Computed values

PbCd2ZnSe4 [Pm] / SevenNet-0 (machine-learned potential) / E_f -0.57 eV per atom
LaAgCdSb₂ [P3m1], under +1.5% shear between [112̄0] and [11̄00] / HSE06 (remark: without LO-TO splitting) / maximum zone-center phonon frequency (no LO-TO splitting) 141 cm-1
InAl₅P₄Sb₂ [P3m1] / PBEsol / density of states within about 0.4 eV of the Fermi energy 0.117 states/eV per atom / G_VRH 30.87 GPa / Young's modulus (Voigt–Reuss–Hill average) 80.41 GPa / stiffness matrix element C11 112.1 GPa / stiffness matrix element C12 44.62 GPa / stiffness matrix element C13 41.01 GPa
ordered Ga₀.₈Al₀.₂P₀.₈Sb₀.₂ [Imm2] / PET-MAD-S 1.6 (machine-learned potential) / E_f -0.45 eV per atom